Q: What does DFT (PBEsol) give for UBi2O6 [No. 164]?
A: The atomic volume is 13.7 Å^3/atom.

Task: estimate the DFT (r2SCAN) result for Li7In [P-1].
Answer: bulk modulus K 19 GPa

Q: What does vdW-DF3-opt2 give for CdMg5S5Se [No. 156]?
A: The harmonic mean of the directional hole effective masses is 0.690 m0.

Q: What does HSE06+D3(BJ) give for RnF3 [P21/c]?
A: The computed Eg is 4.29 eV.